* Ti<sub>2</sub>O(PO<sub>4</sub>)<sub>2</sub> [P-1], temp. 300 K: r²SCAN median lifetime (heat carriers along the best direction) 5.9 ps
* AgFe(SeO<sub>4</sub>)<sub>2</sub> [C2/m], temp. 300 K: r2SCAN+U median lifetime (heat carriers along the best direction) 0.99 ps
* CsV(SO<sub>4</sub>)<sub>2</sub> [P-3], temp. 300 K: r2SCAN+U median lifetime (heat carriers along the best direction) 2.0 ps
* SrCoN3 [C2/m], at 300 K: r²SCAN median lifetime (heat carriers along the worst direction) 7.1 ps
* Na2PdC2 [P-3m1], at 300 K: r²SCAN median lifetime (heat carriers along the worst direction) 9.5 ps
* CuP<sub>2</sub>O<sub>6</sub> [C2/c], temp. 300 K: r²SCAN median lifetime (heat carriers along the worst direction) 2.4 ps
* CsPt(SO4)2 [P-1], at 300 K: r²SCAN median lifetime (heat carriers along the worst direction) 5.8 ps
* BaPt(PO<sub>4</sub>)<sub>2</sub> [C2/m], temp. 300 K: r²SCAN median lifetime (heat carriers along the best direction) 2.2 ps
* Fe2(HPO3)3 [P63/m], at 600 K: r2SCAN+U median lifetime (heat carriers along the worst direction) 10 ps
* AgH<sub>3</sub>C<sub>5</sub>O<sub>3</sub>S [P-1], temp. 300 K: r²SCAN median lifetime (heat carriers along the best direction) 8.8 ps
* SrN [C2/m], temp. 300 K: r²SCAN median lifetime (heat carriers along the worst direction) 17 ps
* Yb(OH)<sub>2</sub>Cl [Pnma], temp. 300 K: r2SCAN+rVV10 median lifetime (heat carriers along the worst direction) 30 ps
* NaFeMo<sub>2</sub>O<sub>8</sub> [C2/c], temp. 300 K: r2SCAN+U median lifetime (heat carriers along the best direction) 2.1 ps
* Rb<sub>4</sub>CuSi<sub>2</sub>O<sub>7</sub> [P-1], temp. 300 K: r²SCAN median lifetime (heat carriers) 2.7 ps
* CuSeO4 [P-1], at 300 K: r²SCAN median lifetime (heat carriers along the best direction) 5.2 ps
* BaAu2(SO4)4 [C2/m], at 300 K: r²SCAN median lifetime (heat carriers along the worst direction) 7.5 ps